DFT results

| compound | symmetry | system | functional | remark | number of unpaired spins in charge state +4 | number of unpaired spins in charge state +2 | number of unpaired spins in charge state +1 | number of unpaired spins in charge state 0 | number of unpaired spins in charge state -1 | number of unpaired spins in charge state -2 |
|---|---|---|---|---|---|---|---|---|---|---|
| Mg3CdTe4 | P-43m | Ge on Te's site, an ordered alloy | r²SCAN+rVV10 | the spin is unsure | 0.0 | 0.0 | 3 | 2 | 1 | 0.0 |